With PBEsol on HSE06 geometries, we obtain for the C_N–V_B center in c-BN (charge 0, spin 1, about C3v symmetry, nucleus: B with 4 N at 1.53 to 1.58 Å, 1.53 Å from the atom with the most spin, mean of 6 alike) (remark: the sign means little, as η is near 1) a quadrupole coupling eQVzz/h of ¹¹B of 0.34 MHz.